{"formula": "hexagonal GaRhZr", "sg": "P6̄2m, No. 189", "xc": "PBEsol", "volume [Å³ per atom]": 16.5}
{"formula": "rhombohedral GaCdSbS", "sg": "R3m, No. 160", "xc": "SevenNet-l3i5+D3(BJ) (machine-learned potential)", "formation energy [eV per atom]": -0.38}
{"formula": "monoclinic Ti₂TaS₂Se₄", "sg": "Cm, No. 8", "case": "lattice parameters set to TaSn₂S₂Se₄ values", "xc": "PBEsol+DMFT", "largest lasting moment of a d shell in the paramagnet [μB]": 0.374, "largest instantaneous moment of a d shell [μB]": 1.482, "mass enhancement of the quasiparticles": 1.307}
{"formula": "ScBiTe3", "sg": "P-1", "xc": "B3PW91", "computed smallest direct gap [eV]": 1.982}
{"formula": "rhombohedral Cu₃NiCo₄", "sg": "R3̄m, No. 166", "case": "under an applied pressure of 5 GPa", "xc": "EAM (force field)", "volume [Å³ per atom]": 11.0}
{"formula": "Hf4ScGaN2", "sg": "P-6m2", "case": "+2% uniaxial strain along [1-100], other dimensions held", "xc": "PET-MAD-S 1.6 (machine-learned potential)", "energy relative to the unstrained cell [meV/atom]": 5.301, "uniaxial stress, positive in tension [GPa]": 5.043}
{"formula": "triclinic Ni₂Cu₄Pd", "sg": "P1̄, No. 2", "xc": "HSE06", "computed band gap [eV]": 0.00}
{"formula": "trigonal GaIn₆ScN₈", "sg": "P3m1, No. 156", "xc": "PBEsol", "median energy of the optical transitions [eV]": 4.415}